formula & case & functional & remark & interlayer separation measured between the facing planes of atoms [angstrom] & Δφ (electrostatic potential in vacuum, above minus below) [mV] & interlayer shear mode frequency in the rigid-layer approximation [1/cm] & interlayer breathing mode frequency in the rigid-layer approximation [1/cm] & energy difference between the two topmost valence bands at K [meV] & interlayer electrostatic potential difference (top minus bottom, averaged over each layer's atoms) [mV] \\
\hline
SeWS/SWSe bilayer of Janus WSSe in the AbA BcB configuration & vertical pressure P$_z$ = 4 GPa, site labels in bottom-up order, uppercase anions & LDA & not checked against measurements & 2.598 & -153.7 & 27.6 & 46.3 & 172 & -152.4 \\